Calculated properties

Compound  Symmetry  Functional  Result
Al₂Ba₄NaB₈O₁₈Cl₃  P4₂nm  r²SCAN  mh* along c 0.51 m₀
SnRbAs  P3m1  r2SCAN+rVV10  mh (∥ ab) 1.3 m₀; mh* along c 0.16 m₀
ordered Rb₀.₅K₀.₂₅Na₀.₂₅H  Cmcm  r²SCAN  hole mass along the b-axis 1.8 m₀; hole effective mass along a 2.3 m₀; mh* along c 2.6 m₀
CoO₂H₂  C2/m  r2SCAN+U+rVV10  hole mass along the b-axis 0.81 m₀; hole effective mass along a 3.9 m₀